DFT results

The point defect P_S (4-fold site) in Pd3S8 (space group R-3) (substitution level 1/24) was studied in r²SCAN, where its unit-cell edge length a equals 8.371 Å, its cell length c equals 9.920 Å, its avg. dopant–NN distance equals 2.067 Å and its volumetric strain based on volume per atom equals -0.367 %.